First-principles data

## HfNb2AlC4 (Pmmm)
HSE06 results
calculated electronic band gap: 0.00 eV

## Mg4ZnSn (P4/mmm, tetragonal)
r2SCAN results
ρ_0 × λ (∥ c): 18.77 10⁻¹⁶ Ω m²

## MnGa (P213, cubic)
r2SCAN results
net spin moment: 1.59 μ_B/atom

## Y4P3Sb (Cmmm, orthorhombic)
r2SCAN results
minimum optical phonon frequency ω_min at the Γ point (imaginary modes negative): 96.53 1/cm